First-principles data

With ωB97M-V//ωB97X-D3(BJ), we obtain for gaseous LaCl3 (name: lanthanum trichloride) an IP_vert of 11.30 eV.
With RPBE//rev-vdW-DF2, we obtain for the elementary step CHC* → C2* + H* on CoSi(100) (Co/Si termination, Si precoverage 13.7 nm⁻²) (slab cell with a surface area of 1.17 nm²) (remark: not checked against measurements; the surface itself rearranges; the layer rearranges into a higher form than its reference, and a lower one may exist) a reaction energy at infinite separation of the adsorbed species of 0.63 eV.
With LDA, we obtain for monoclinic (P21/c) ZrO2 with Ca on 3.12% of the cation sites and compensating vacancies on 1.56% of the O sites (clamped to the polar phase's (001) plane at -1% biaxial strain, in its own lowest orientation, one quasi-random Zr31CaO63 cell) (remark: not checked against measurements) a film energy relative to the polar orthorhombic phase (Pca2_1) film of -23.1 meV per formula unit.
Calculations on (Ga, F) co-substituted perovskite SrTiO₃ (1 Ga on Ti sites and 1 F on O sites per 4 formula units) (stress-free Pm cell, most stable ordering found, pseudocubic frame with a ≤ b ≤ c, single-domain state at 0 K, strain held fixed) with LDA (remark: the same calculation in r2SCAN+rVV10 missed its lab check; the cell is polar, so this may be a frozen ferroelectric's response; omits the quantum motion that keeps real SrTiO3 non-polar) yield a dielectric constant along a between fields of ±1 MV/cm of 64.7, a P_ind at 1 MV/cm along the less polarizable of +a and −a of 5.54 μC/cm², an energy storage density at 1 MV/cm along the a axis, in the stiffer sense of 2.69 J/cm³, an a-axis polarisation induced by a field of 1 MV/cm in the more polarisable sense of 5.73 μC/cm² and an energy storage density at 1 MV/cm along the a axis, in the softer sense of 2.81 J/cm³.